crystal, case, theory, ⁶⁹Ga nuclear quadrupole coupling eQV_zz/h [MHz], integrated spin magnetization in the atom's Voronoi volume [electrons]
gallium nitride, "Ca_{Ga}–Mn_{Ga} pair, charge +1, spin 1, about Cs symmetry, nucleus: Ga with 4 N at 1.92 to 2.02 Å, 3.17 Å from the atom with the most spin, mean of 2 alike", PBEsol on HSE06 geometries, 21.9, 0.010